Computed values

At the r2SCAN+rVV10 level, monoclinic PdGeSe3 (C2/m) shows a gap slope with pressure of -148 meV/GPa, a calculated gap slope with log volume of 3.31 eV, a calculated least direct gap slope with log volume of 2.93 eV and a hydrostatic bulk modulus of 22.4 GPa.
According to DFT (r2SCAN), walstromite (BaCa2Si3O9) has a gap slope with pressure of 61.6 meV/GPa, a calculated gap slope with log volume of -5.28 eV, a calculated least direct gap slope with log volume of -5.22 eV and a hydrostatic bulk modulus of 85.7 GPa.